Calculated properties

r²SCAN run on (11-20) ordered Mg0.5Zn0.5O surface (space group R3m, no. 160), 6.5 Å thin film finished: average nearest-neighbor distance = 1.902 Å, extent of the slab's atomic coordinates along the surface normal = 4.879 Å, shortest interatomic distance d_min = 1.852 Å
LAK run on orthorhombic SeSn (space group Pnma, no. 62) finished: CBM effective mass = 0.22 m0